Calculated properties

When Ra2InO3Cl (P4/nmm) is calculated with r2SCAN, the proportion of oxygen p states at the valence band edge is 93 %.

We ran r2SCAN+rVV10 on AlOCl (Pmmn) and found that its proportion of oxygen p states at the valence band edge is 4 %.

When PbCu2O2 (lead copper oxide) (C2/c, monoclinic) is calculated with r2SCAN, the proportion of oxygen p states at the valence band edge is 21 % and the fraction of copper d states at the valence band edge is 64 %.

When ZnCdLa4O6S2 (I-4m2, tetragonal) is calculated with r2SCAN, the proportion of oxygen p states at the valence band edge is 77 %.